DFT results

At the rev-vdW-DF2//r2SCAN+rVV10 level, the reaction O-H* + O-Ni(iPr-amd)* → (O)2Ni* + HiPr-amd (later ligand exchange; following O-H* + Ni(iPr-amd)2 → O-Ni(iPr-amd)* + HiPr-amd; the grafted Ni is bonded to one O of the surface; iPr-amd = N,N'-diisopropylacetamidinato) on amorphous SiO2 with 4.1 OH per nm² (1.45 nm² cell) (remark: r2SCAN+rVV10 missed its lab check on barriers; may be largely strain; one patch of a glass that a learned potential made) shows an activation energy of 0.51 eV, an Eb,rev referenced to the adsorbed products of 0.67 eV and an overall reaction barrier, maximum energy rise from any state to a subsequent state, including product desorption of 2.25 eV. At the ωB97M-V//r2SCAN+rVV10 level, the reaction Zn(C2H5)2(g) → ZnC2H5* + C2H5* (dissociative adsorption; ZnC2H5 goes to the Sb atom and C2H5 to the In atom) at two bonded surface atoms (bare In and bare Sb) on bare InSb(110) (1.80 nm² supercell) (remark: r2SCAN+rVV10 missed its lab check on barriers) shows an Ea from the adsorbed state of 0.56 eV, a TS energy vs. separated reactants of -0.42 eV, a reverse activation energy of 0.72 eV and an overall kinetic barrier (largest cumulative energy climb between any state and a later one) of 0.56 eV.